Tl3In5Se8 (P422, #89) was studied in HSE06 with spin-orbit coupling where it matters, averaged at 300 K, over all directions, where its mean hole mass in HSE06 equals 0.49 mₑ.
BaZnAsF (P4/nmm, #129) was studied in HSE06 with spin-orbit coupling where it matters, averaged at 300 K, over all directions, where its mean hole mass in HSE06 equals 0.55 mₑ.
CaBe2As2 (P-3m1, #164) was studied in HSE06 with spin-orbit coupling where it matters, averaged at 300 K, over all directions, where its mean hole mass in HSE06 equals 0.28 mₑ.
Within HSE06 with spin-orbit coupling where it matters, averaged at 300 K, over all directions, Ca3Al2As4 (C2/c) is found to have a mean hole mass in HSE06 of 0.32 mₑ.
chalcopyrite BeGeAs2 was studied in HSE06 with spin-orbit coupling where it matters, averaged at 300 K, over all directions, where its mean hole mass in HSE06 equals 0.34 mₑ.
Within HSE06 with spin-orbit coupling where it matters, averaged at 300 K, over all directions, CdIn2GeN4 (I-42m, #121) is found to have a mean hole mass in HSE06 of 0.88 mₑ.
Within HSE06 with spin-orbit coupling where it matters, averaged at 300 K, over all directions, Cd2AsBr (I-42d, #122) is found to have a mean hole mass in HSE06 of 1.29 mₑ.